Calculations on Mg3H(BH4)5 in Cc with DFT (r2SCAN) yield an ion-clamped dielectric constant (r²SCAN) of 2.37.

With DFT (r2SCAN), we obtain for CsAuCl2 in I4/mcm an ion-clamped dielectric constant (r²SCAN) of 2.98.

Calculations on CsPbBiBr6 in P312, No. 149 with DFT (r2SCAN) yield an ion-clamped dielectric constant (r²SCAN) of 3.50.

With DFT (r2SCAN), we obtain for Rb3LaI6 in R3, No. 146 an ion-clamped dielectric constant (r²SCAN) of 2.84.

Calculations on Rb2CuAgC4 in I4/mmm, No. 139 with DFT (r2SCAN) yield an ion-clamped dielectric constant (r²SCAN) of 3.34.

With DFT (r2SCAN), we obtain for Cs2PdI6 in I4/mmm, No. 139 an ion-clamped dielectric constant (r²SCAN) of 8.78.

With DFT (r2SCAN), we obtain for Ba2PBr in R-3m an ion-clamped dielectric constant (r²SCAN) of 5.14.

Calculations on CaZn2As2 in P-3m1 with DFT (r2SCAN) yield an ion-clamped dielectric constant (r²SCAN) of 10.80.

With DFT (r2SCAN), we obtain for K3BeH5 in I4/mcm, No. 140 an ion-clamped dielectric constant (r²SCAN) of 2.67.

Calculations on K3Bi2O2F5 in P4/nmm, No. 129 with DFT (r2SCAN) yield an ion-clamped dielectric constant (r²SCAN) of 2.98.

With DFT (r2SCAN), we obtain for Mg3B2N4 in Ibam, No. 72 an ion-clamped dielectric constant (r²SCAN) of 2.96.

With DFT (r2SCAN), we obtain for LiSrScF6 in P321, No. 150 an ion-clamped dielectric constant (r²SCAN) of 2.13.

With DFT (r2SCAN), we obtain for KCaF3 in R3c, No. 161 an ion-clamped dielectric constant (r²SCAN) of 2.02.

Calculations on Li4TlY3O8 in P-4m2, No. 115 with DFT (r2SCAN) yield an ion-clamped dielectric constant (r²SCAN) of 4.11.

Calculations on Be5(BF4)2F8 in P-4, No. 81 with DFT (r2SCAN) yield an ion-clamped dielectric constant (r²SCAN) of 1.42.

Calculations on Cs2CdPdCl6 in I4/mmm, No. 139 with DFT (r2SCAN) yield an ion-clamped dielectric constant (r²SCAN) of 4.67.